First-principles data

crystal, space group, system, observed, theory, result
β-LiAlSiO4, "P6222, hexagonal", -, -, r²SCAN, total magnetic moment per atom 0.00 μB/atom
YCl3, P63/m, -, "YCl3 (C2/m): formation enthalpy = -984 kJ/mol, or -2.55 eV/atom (298 K)", vdW-DF-cx, formation enthalpy -2.49 eV/atom
Fe2IrPd, I4/mmm, -, -, r²SCAN, total magnetic moment per atom 0.00 μB/atom
Ni3Ru2Re2O12, "C2/m, monoclinic", -, -, PBE, shear elastic modulus 96 GPa; tensile modulus 253 GPa
RbNaCdSe2, "Pnma, orthorhombic", -, -, r2SCAN+rVV10, total magnetic moment per atom 0.00 μB/atom
AgSe2Cl6, "P-1, triclinic", -, -, r2SCAN+rVV10, formation enthalpy -0.44 eV/atom
Li9Pd2, "C2/m, monoclinic", -, -, derived from the RPA on formation and cohesion (on PBEsol's orbitals), RPA formation energy per Li atom -0.23 eV
SrFeSi, "P4/nmm, tetragonal", -, -, r²SCAN, V/N 21.9 Å³ per atom
U2Au2Bi, I4/mmm, -, -, PBE, maximum atomic magnetic moment μ_max 0.84 Bohr magnetons; saturation magnetization 0.21 T; Fermi-level spin polarization magnitude 67 %; energy of the lowest non-ferromagnetic order relative to the ferromagnetic state 8 meV per magnetic atom
Li3Ni2RuO6, "C2/m, monoclinic", "double counting: following, kelvin: 600", -, "PBEsol+DMFT at 600 K, paramagnetic", DMFT band gap in the paramagnetic phase 1.7 eV; maximum persistent local magnetic moment along one axis in the paramagnetic state (DMFT) 2.6 Bohr magnetons; maximum instantaneous local moment along a single axis (DMFT) 2.82 Bohr magnetons
FeCo2Si2, "I4/mmm, tetragonal", -, -, PBE, ρ 6.04 g cm⁻³; E_hull (compound itself excluded from the hull) 379 meV atom⁻¹; crystal binding energy relative to isolated atoms 4.94 eV/atom; DOS at the Fermi level 0.44 per eV per atom
MnCrTeO6, "Pc, monoclinic", -, -, r2SCAN+U, calculated direct band gap 0.93 eV